Sc4In3N7 [C2/m], neutral Sc vacancy (site 1 of 2), 42-atom cell by DFT-PBEsol -> average outward displacement of the defect's nearest neighbors 0.159 Å, greatest distance moved by any host atom 0.175 Å
ordered Mg0.25Zn0.75Te [#121], V_{Zn}⁰ center (site 2 of 2), 32-site supercell by DFT-PBEsol -> average outward displacement of the defect's nearest neighbors -0.186 Å, greatest distance moved by any host atom 0.199 Å